{"compound": "rhombohedral ordered In0.8Al0.2As", "space_group": "R3m", "system": "(11-20)-oriented surface, thickness t = 8.6 Å", "method": "RPBE", "remark": "doubtful: it includes the strain energy of another functional's geometry", "surface energy per unit area [J m-2]": 0.39}